In$_{4}$NP$_{2}$As in #38, external pressure of 8 GPa; PBEsol; unit-cell parameter a 3.871 angstrom; unit-cell parameter b 7.892 angstrom; cell length c 11.12 angstrom; density ρ 5.963 g/cm³; nearest-neighbor distance averaged over all atoms 2.308 angstrom
Dy$_{3}$Ni$_{7}$B$_{2}$ in #194; PBE; unit-cell parameter a 5.068 angstrom; cell length c 14.27 angstrom; vs lab value: a = 5.08 Å (298 K)
Mn$_{2}$Cu$_{3}$ in #139; PBEsol; unit-cell parameter a 2.998 angstrom; cell length c 13.66 angstrom; density ρ 8.128 g/cm³; nearest-neighbor distance averaged over all atoms 2.511 angstrom; minimum first-shell coordination distance d$_{min}$ of Mn 2.516 angstrom; maximum distance from Mn to its first-shell neighbors 2.998 angstrom
BaPbHf$_{2}$O$_{6}$ in #123, +1.6% isotropic strain within the (001) plane; PBEsol; unit-cell parameter a 4.198 angstrom; cell length c 8.195 angstrom; density ρ 9.169 g/cm³; nearest-neighbor distance averaged over all atoms 2.241 angstrom; minimum first-shell coordination distance d$_{min}$ of O 2.027 angstrom; maximum distance from O to its first-shell neighbors 2.099 angstrom
Sn2Si3Ge5 in Imm2, +3% uniaxial strain along [010]; r²SCAN; unit-cell parameter a 4.067 angstrom; unit-cell parameter b 20.96 angstrom; cell length c 5.719 angstrom; density ρ 4.665 g/cm³; nearest-neighbor distance averaged over all atoms 2.467 angstrom; minimum first-shell coordination distance d$_{min}$ of Si 2.430 angstrom
GeSi5N8 in Pm, -1.5% biaxial strain in the (010) plane; PBEsol; unit-cell parameter a 7.561 angstrom; unit-cell parameter b 2.959 angstrom; cell length c 7.588 angstrom; density ρ 3.663 g/cm³; nearest-neighbor distance averaged over all atoms 1.727 angstrom; minimum first-shell coordination distance d$_{min}$ of Ge 1.791 angstrom
InGaO$_{3}$ in #8; PBE; unit-cell parameter a 12.89 angstrom; unit-cell parameter b 3.276 angstrom; cell length c 6.138 angstrom; density ρ 6.076 g/cm³; nearest-neighbor distance averaged over all atoms 1.966 angstrom; cell angle beta (conventional cell) 101.2 deg
VMoSe$_{3}$S in #156, external pressure of 3 GPa; PBE+D3(BJ); unit-cell parameter a 3.212 angstrom; cell length c 11.99 angstrom; density ρ 6.448 g/cm³; nearest-neighbor distance averaged over all atoms 2.444 angstrom; minimum first-shell coordination distance d$_{min}$ of V 2.450 angstrom; maximum distance from V to its first-shell neighbors 2.452 angstrom